{"compound": "MgO5Zn4", "space_group": "Cmc2_1, orthorhombic", "method": "DFT-r2SCAN", "formation energy [eV per atom]": -1.88}
{"compound": "Ca4DyO5", "space_group": "I4/m, tetragonal", "method": "DFT-HSE06", "formation energy [eV per atom]": -2.93}
{"compound": "Al2GeTe (1 0 1) surface", "space_group": "I-42d, tetragonal", "method": "DFT-r2SCAN", "remark": "may be polar", "surface energy [J/m²]": 0.84}
{"compound": "Hg2SeS", "space_group": "I-42d", "system": "temperature: 300, bands: hse06, doping: 20", "method": "Boltzmann transport at a constant relaxation time (r2SCAN's bands fitted to HSE06's, with spin-orbit coupling)", "Seebeck coefficient with 10²⁰ holes per cm³ at 300 K from the bands alone [μV/K]": 129, "conductivity mass with 10²⁰ holes per cm³ at 300 K [mₑ]": 0.62, "complexity factor with 10²⁰ holes per cm³ at 300 K": 2.3, "peak power factor with holes at 300 K for 10 fs [μW/(cm K²)]": 8.1, "peak power factor with holes at 300 K for 10 fs along the best axis [μW/(cm K²)]": 8.2, "ratio of the best axis's peak power factor with holes at 300 K to the worst axis's at that doping": 1.0}
{"compound": "Na4ScAs", "space_group": "I4/mmm", "method": "DFT-r2SCAN", "density [g/cm³]": 1.81, "energy above competing phases [meV/atom]": 38, "cohesive energy [eV/atom]": 2.36, "states at Fermi level [per eV per atom]": 0.40}
{"compound": "Ba2SrC6F5", "space_group": "P3m1", "method": "DFT-r2SCAN", "volume [Å³ per atom]": 14.8}
{"compound": "Sn2SbAs", "space_group": "R-3m", "system": "spin-orbit: if heavy", "method": "the bands' velocities (r2SCAN, with PBEsol's spin-orbit correction)", "plasma energy in r2SCAN, with any correction for spin-orbit coupling [eV]": 8.18}
{"compound": "CdMn4S8Zn3", "space_group": "P-4, tetragonal", "method": "DFT-r2SCAN", "shear modulus [GPa]": 23, "Young's modulus [GPa]": 61}